First-principles data

According to DFT (PBE), the (110) surface of zinc-blende SnC (F-43m) (3.6 Å film, hydrogen-capped) has a distance between the film's outermost nuclei other than H of 1.810 Å and a shortest distance between two atoms other than H of 2.172 Å.
At the DFT (PBEsol) level, the (110) surface of diamond-cubic Ge (Fd-3m) (8.0 Å film, hydrogen-capped) shows a distance between the film's outermost nuclei other than H of 5.942 Å and a shortest distance between two atoms other than H of 2.441 Å.